r²SCAN run on rhombohedral In4Al3NP6 [#160] finished: ρ_calc = 4.010 g/cm^3, average nearest-neighbor distance = 2.364 Å, unit-cell parameter a = 3.951 Å, c lattice constant = 68.02 Å, mean distance between the phosphorus site and the 4 closest atoms = 2.446 Å